{"formula": "Rh₂ZnO₄ spinel(111) slab", "xc": "r2SCAN meta-GGA", "specific surface energy [J m-2]": 1.75}
{"formula": "AlCd₂Cu₃", "sg": "#213", "xc": "r2SCAN meta-GGA", "heat of formation [eV/atom]": -0.10}
{"formula": "Zr₃B₂N₂", "sg": "#166", "xc": "r2SCAN meta-GGA", "crystal density [g/cm^3]": 6.77, "energy above the convex hull of competing phases [meV/atom]": 24, "cohesive energy (E_coh) [eV/atom]": 7.11, "D(EF) [per eV per atom]": 0.19}
{"formula": "Ba3O2(O2)", "sg": "P63/mmc", "xc": "r2SCAN meta-GGA", "calculated energy band gap [eV]": 2.35}